Calculated properties

DFT (r2SCAN) predicts that Sr2Pb5Cu2S8 in P-1 has a volume of 24.9 Å³/atom.
DFT (r2SCAN) predicts that BaZnAlF₇ in C2/c, #15 has a shear modulus of 28 GPa and a Young's modulus of 71 GPa.